1. tetragonal SnO, free-standing 2D crystal, 5 layers thick: rev-vdW-DF2 electron affinity 4.0 eV; vs experimental value: SnO (P4/nmm): electron affinity = 3.8 eV (printed film about 4 nm thick, UPS)
2. Hf1 Li2 O3(100) surface (space group C2/m), d_slab = 9.3 Å: HSE06@PBE electron affinity 1.1 eV
3. GaAl2PAs2 (space group P3m1), (11-20) surface, 4.0 Å film: PBEsol VBM depth below vacuum 5.6 eV
4. N2 Si1 Zn1(11-20) surface (space group P3m1), d_slab = 4.6 Å: PET-OMat-S (machine-learned potential) E_surf 1.3 J m⁻²
5. S1 Se1 Sn1 (space group P-3m1), free-standing 2D crystal, 4 layers thick: LDA VBM depth below vacuum 5.9 eV
6. Cl3 Cs1 Pb1 (space group Amm2): r²SCAN (remark: doubtful: it includes the strain energy of another functional's geometry) ΔE_f -1.8 eV/atom
7. Ta2O5 (space group Cmmm), Ti substituting for Ta, 1 in 8: PBEsol (remark: doubtful) total magnetization of the cell 0.185 μ_B, largest local magnetic moment (spin contribution) 0.020 μ_B
8. Ba1 O6 Sr1 Ti2 (space group I4mm), neutral oxygen-site vacancy (V_{O}) (5-fold site), relative to the pure elements, supercell of 30 atoms: PBE (remark: doubtful: it includes the strain energy of another functional's geometry) defect formation energy 5.4 eV
9. ordered Zr0.4Ti0.6N (space group R-3m), tin at the titanium position (Sn_{Ti}) (site 1 of 2), 1/12 substitution: r2SCAN+D3(BJ) DOS within ~0.4 eV of E_F 0.393 states/eV per atom
10. Si4 Ta1 W1(100) surface (space group Cmmm), d_slab = 4.6 Å: PET-OMat-S (machine-learned potential) E_surf 1.9 J m⁻²
11. Al2 Si2 Sr1 (space group P-3m1), gallium at the aluminum position (Ga_{Al}), 1/12 substitution: r²SCAN a-axis lattice constant 4.187 Å, unit-cell parameter c 7.437 Å, average distance from the dopant site to its 4 nearest neighbors 2.537 Å, ΔV/V (per-atom volumes) -0.097 %
12. rhombohedral BiFeO3 (space group R3c), neutral oxygen-site vacancy (V_{O}), 30 atoms/cell: PBE mean outward displacement of first-shell atoms from the defect site 0.027 Å, largest displacement of a host atom 0.203 Å
13. N5 Sc3 Y2(110) surface (space group I4/mmm), d_slab = 4.7 Å: r²SCAN VBM depth below vacuum 3.1 eV
14. Al1 As2 Ga2 N1(010) surface (space group Imm2), d_slab = 3.8 Å: optB88-vdW electron affinity 3.7 eV
15. Al1 Cu2 Ga1 O4(11-20) surface (space group P-3m1), d_slab = 4.4 Å: PBE electron affinity 3.9 eV
16. LiPbOI (space group C2/m), (010) surface, 6.1 Å film: r2SCAN+rVV10 (remark: doubtful: it includes the strain energy of another functional's geometry) E_surf 0.3 J m⁻²
17. Mg1 N2 Si1 (space group R-3m), lithium at the magnesium position (Li_{Mg}), 1/7 substitution: r²SCAN ΔE_sub 1.7 eV
18. Mg1 O1, (001) slab, ≈8 Å thick, Mg → Zn substitution at the outermost Mg sites: PBE calculated smallest direct gap 2.643 eV
19. Co2 Ni4 Pd1 (space group C2/m): PBE V/N 12 Å³ per atom
20. Hf1 Si4 Ti2 Zr1 (space group Pm), indium at the silicon position (In_{Si}) (site 3 of 4), 25% In doping: PBE+SOC DOS within ~0.4 eV of E_F 0.512 states/eV per atom
21. ordered AlP0.4As0.6 (space group Cm), neutral phosphorus-site vacancy (V_{P}) (site 1 of 2), relative to the pure elements, supercell of 30 atoms: PBEsol defect formation energy 4.1 eV
22. Cu1 Ti2 (space group I4/mmm): vdW-DF-C09 DOS within ~0.2 eV of E_F 0.589 states/eV per atom, average electron speed at the Fermi level 3.250 10⁵ m/s
23. I1 Nb1 Se8 Ta1 (space group I422): MACE-MPA-0 (machine-learned potential) stiffness matrix element C11 32.66 GPa, stiffness matrix element C12 25.44 GPa, stiffness matrix element C13 11.14 GPa, stiffness matrix element C33 92.70 GPa, stiffness matrix element C44 -3.15 GPa, highest Γ-point phonon frequency of the simulation cell 261.9 1/cm
24. Cd1 Pb1(11-20) surface (space group P-6m2), d_slab = 6.8 Å: PET-OMat-S (machine-learned potential) E_surf 0.2 J m⁻²